Simulation summary

compound  symmetry  case  functional  result
Nb2W3Mo2  R-3m  -  DFT-r2SCAN  energy of the cheapest swap of two unlike atoms 0.07 eV
Ba3La4O9  R3  interstitial Y  the study of a defect (r2SCAN, against HSE06's band edges)  defect's formation energy in mid-gap, under the growth that favours it -1.91 eV; interstitial's formation energy in mid-gap, from its element -3.51 eV
Al2CuAgTe4  I-4, tetragonal  non-spin-polarized  HSE06+D3  computed least direct gap 2.33 eV; density 5.51 g/cm³
Ti5HfN6  C2/m, monoclinic  -  DFT-r2SCAN  shear modulus 186 GPa; Young's modulus 458 GPa
MgCa5  P-62m, hexagonal  -  DFT-r2SCAN  largest atomic moment 0.17 μB; magnetisation 0.01 T; size of the spin polarisation at Fermi level 57 %; lead of parallel spins over the best other order 61 meV per magnetic atom
Cu3AsTe4  Pmn21, orthorhombic  -  DFT-r2SCAN  bulk modulus 56 GPa
RuAsTe  P21/c, monoclinic  -  r2SCANh  formation energy -0.55 eV/atom
Al7GaAg8O16  P-3m1, trigonal  -  DFT-HSE06  formation energy -1.93 eV/atom
wurtzite-derived BeSiN2  -  (010) facet  r2SCAN+rVV10  semilocal electron affinity 1.32 eV; semilocal ionisation energy 7.07 eV
Al19Mn8  Cm, monoclinic  non-spin-polarized  DFT-r2SCAN  computed band gap 0.00 eV
Ir4Ge  Cmmm, orthorhombic  -  DFT-r2SCAN  bulk modulus 261 GPa
Zr5Ge4  P63/mcm, hexagonal  -  DFT-r2SCAN  net magnetic moment 0.00 μB/atom
PdNi2  Immm, orthorhombic  (051) facet  DFT-r2SCAN  surface energy 1.89 J/m2
Cd2Hf4O  C2/m, monoclinic  (10-1) facet  DFT-r2SCAN  surface energy 1.47 J/m2
CuAlGeSe4  I-4  neutral Se vacancy, Se-rich  B3LYP  formation energy 1.95 eV
Zr3C2  R-3m, rhombohedral  (0001) facet  DFT-r2SCAN  work function 3.58 eV